First-principles data

At the TASK level, oxygen (space group C2/m) shows a computed E_gap of 1.49 eV.
According to r²SCAN, Ga₂NbTiAs₂ (space group P4mm) (using the TiNbSi₂As₂ cell parameters) has a computed E_gap of 0.00 eV.
At the LDA level, Hg₃SSe₂ (space group P3m1) shows a computed E_gap of 0.00 eV.
At the HSE level, WTiS₂Se₂ (space group P-3m1) shows a computed E_gap of 0.00 eV.
At the PBEsol+D3 level, Ga₃AlAg₄Te₈ (space group C2) shows a computed E_gap of 0.41 eV.
At the r²SCAN level, chalcopyrite CGSe (space group I-42d) (biaxial ε∥ = +0.8%, (110) plane) shows a computed E_gap of 0.52 eV. As measured, unstrained CuGaSe2 (I-42d) has a band gap of 1.68 eV (bulk).
According to TM, C₄Cl₃CoO₄Ge (space group R3) has a computed E_gap of 3.12 eV.
According to HSE, a sheet of AsTeCl has a computed E_gap of 2.28 eV.
According to GGA-PBEsol, ZnV₈ (space group I4/mmm) (+1% uniaxial deformation along [100], cell otherwise fixed) has a computed E_gap of 0.00 eV.
According to optB88-vdW, BaAl2Ga2O7 (space group P63/m) (at 1.5 GPa) has a computed E_gap of 4.12 eV.
According to SCAN0, Ag2SnS2Te (space group Cmc21) has a computed E_gap of 2.00 eV.
According to TM, YCr2Si2 (space group I4/mmm) (-2% biaxial strain in the (001) plane) has a computed E_gap of 0.00 eV.